Computed values

rock salt CdS in Fm-3m, (110) plane strained biaxially by -0.5%
functional: HISS
lowest optical phonon at the zone centre (negative if imaginary): 127.0 cm⁻¹

half-Heusler HfRhAs in F-43m
functional: LDA
lowest optical phonon at the zone centre (negative if imaginary): 181.7 cm⁻¹

V4GaSnC2 in P-6m2, lattice fixed to that of V4GaGeC2
functional: HSE06
lowest optical phonon at the zone centre (negative if imaginary): 105.8 cm⁻¹

TaWCo4 in Cmmm
functional: r2SCAN
remark: doubtful: it relaxed to a cell whose proportions differ from the given one's by over 8%
lowest optical phonon at the zone centre (negative if imaginary): 106.5 cm⁻¹

Pb2AsI in R3m
functional: MACE-MPA-0 (machine-learned potential)
lowest optical phonon at the zone centre (negative if imaginary): 41.83 cm⁻¹

ordered Rb0.5Li0.5GaS2 in I-4, under biaxial strain of +3% in the (100) plane, other dimensions fixed
functional: r2SCAN
lowest optical phonon at the zone centre (negative if imaginary): -71.69 cm⁻¹

Sr3Ag2Mg2P4 in P-3m1, (10-10) plane strained biaxially by +2%
functional: r2SCAN
lowest optical phonon at the zone centre (negative if imaginary): 51.96 cm⁻¹

ordered Mg0.75Zn0.25O in Pm-3m
functional: PBEsol
lowest optical phonon at the zone centre (negative if imaginary): 182.2 cm⁻¹
mean lattice thermal conductivity at 300 K: 22.27 W/(m K)
mean lattice thermal conductivity at 300 K with a single isotope of each element: 23.18 W/(m K)